Computed values

4H-SiC (P63mc), Ti on Si's site next to interstitial N, 4H polytype, charge +2, spin 1/2, on the quasi-cubic site of Si, about Cs symmetry / r2SCAN on HSE06 geometries / combined contribution of all carbon atoms to the net spin magnetisation 0.34 electrons / combined contribution of all nitrogen atoms to the net spin magnetisation 0.49 electrons / combined contribution of all silicon atoms to the net spin magnetisation 0.17 electrons / combined contribution of all titanium atoms to the net spin magnetisation 0.00 electrons
pristine m-HfO₂(-111) surface, band of the Hf-Cl stretch of Cl bonded to Hf (one mode per cell) at the reacting site after the step HfCl3* → HfCl2* + Cl* (earlier: HfCl4 dissociates at its bond to Cl), 1.3 nm² surface cell / rev-vdW-DF2 (remark: not checked against measurements; the product may have lower forms; less sure, as it couples to atoms that were held) / IR intensity per cell with the field normal to the surface 51 km/mol
V_O–H complex near the a-ZrO₂/a-Al₂O₃ interface, z = 5.4 Å into amorphous ZrO₂, with z = 0 at interface 1 / TASK (remark: one site in one model; a metastable level in HSE06; the passivant doesn't stay bonded at the defect; includes a wider rearrangement of the stack; the same calculation in HSE06 missed its lab check) / thermodynamic charge-state transition energy (+3/+2) measured from the valence band top of amorphous ZrO₂ 3.65 eV
zinc-blende GaAs, Pt on the Ga site (PtGa), charge +1, spin 1, about Cs symmetry, nucleus: As with 4 Ga at 2.45 to 2.46 Å, 6.2 Å from the atom with the most spin, mean of 2 alike, the higher in isotropic coupling's size of 2 such / PBEsol on HSE06 geometries (remark: the ground state is unsure; sensitive to the k-mesh; the isotropic part lacks core polarization; in a test radical the isotropic part was over 25% off the all-electron value) / A_iso(⁷⁵As) 26.2 MHz / axial hyperfine interaction parameter b for ⁷⁵As (where A∥ = a + 2b) 4.52 MHz